Calculated properties

With rev-vdW-DF2, we obtain for solid V(iPr-amd)(C5Me5)Cl (molecular crystal, sp. gr. P21/c, Z(primitive) = 4) a mean V-Cl bond length of 2.305 Å, a mean V-N bond length of 2.048 Å, a mean V-C bond length of 2.309 Å, a shortest intermolecular C-H contact of 2.66 Å, a shortest intermolecular H-H contact of 2.12 Å and a shortest intermolecular C-C contact of 3.44 Å.
Calculations on Nb on Si's site in 4H-SiC (P63mc) (4H polytype, charge 0, spin 1/2, on the quasi-cubic site of Si, about C1 symmetry, nucleus: Si with 4 C at 1.86 to 1.90 Å, 3.22 Å from the atom with the most spin) with DD-PBE0 on HSE06 geometries (remark: not fully relaxed) yield a net spin on the atom (in its Voronoi cell) of 0.014 electrons.
Calculations on the Ga(CH3)3 + PH3 → Ga(CH3)2(PH2) + CH4 protolysis transition state in the gas phase (singlet PES) with ωB97X-D3(BJ) yield a magnitude of the imaginary frequency of 1343 cm-1, a Ga-H distance (additional bond between the two reactants) of 1.73 Å, a Ga-H Mayer bond order (additional bond between the two reactants) of 0.22 and a total Hirshfeld charge on the first reactant's atoms of 0.03 e.
Calculations on an In atom (with a share of the trapped electrons; neighbours O at 2.06, 2.12, 2.36 and 2.36 Å; nearest metal Ga at 2.60 Å; 3.05 Å from the defect) at interstitial H (charge -1; as a hydroxyl; nearest metals Ga at 2.5 Å, Ga at 2.6 Å, In at 2.8 Å, In at 3.0 Å and In at 3.1 Å) in amorphous indium gallium oxide with an atomic In:Ga ratio of 1:2 with r2SCAN (remark: a learned potential made the glass; metals trap two of the electrons, and in HSE06 such forms are almost never as stable as charge +1; includes a lasting rearrangement of the glass) yield a gain of s electrons in the atom's sphere (relative to the same atom without the defect) of 0.15.
Calculations on an extra Zr atom in hydrogenated amorphous silicon carbonitride (SiCN:H) with 39% H (mean over cells' lowest sites) with DD-PBE0 on r2SCAN geometries (remark: not checked against measurements; the glass is a bond-switching model) yield a transition level above valence band (+3/+2) of 0.75 eV, a transition level above valence band (+2/+1) of 1.85 eV and a transition level above valence band (+1/0) of 2.46 eV.
With PBEsol ΔSCF on r2SCAN+rVV10 geometries, we obtain for a Cl atom (in CH3AlClO3; bonded to Al; accepting an H bond from O) of the adsorbed product of the step O-AlMeCl* + O3 → O-AlCl(CH2-OOOH)* (earlier: AlMe2Cl monomer binds at O-H and loses Me as CH4) on (101) face of alpha-cristobalite SiO2 carrying 4.9 hydroxyls per square nanometre as single silanols (surface coverage 0.61 nm⁻²) (remark: not checked against measurements; the product may have lower forms) a core-level Cl 2p3/2 binding-energy shift (relative to Cl bonded to Al in gaseous AlMe2Cl) of -0.43 eV.
Calculations on a C atom (in a molecule with no bond to the surface; bonded to 3 H and Al; one of 2 alike) of intact adsorbed AlMe2(OiPr) on Ru(0001), with a full layer of H in fcc hollows (coverage 0.99 per nm²) with r2SCAN ΔSCF on r2SCAN+rVV10 geometries (remark: not checked against measurements; at best metastable, as a reacted form is lower) yield a core-level C 1s binding-energy shift (relative to C bonded to 3 H and Al in gaseous AlMe2(OiPr), after adding the adsorbate-free surface's work function) of -1.65 eV, an initial-state part of the C 1s shift (relative to C bonded to 3 H and Al in gaseous AlMe2(OiPr), after adding the adsorbate-free surface's work function) of -0.04 eV and a final-state (screening) part of the C 1s shift (relative to C bonded to 3 H and Al in gaseous AlMe2(OiPr), after adding the adsorbate-free surface's work function) of -1.61 eV.
Calculations on a free-standing 1.13 nm thick (11-20) film of MoP (P-6m2) (7 atomic layers, with 5.6 O atoms/nm² adsorbed in an ordered layer on the top face, 300 K, current along [1-100]) with RPBE on rescaled r2SCAN geometries (remark: not checked against measurements; functionals differ widely on its moments; for the clean film: very sensitive to the Fermi level) yield a ratio to the clean film's ballistic conductance (along the same crystal direction) of 1.08.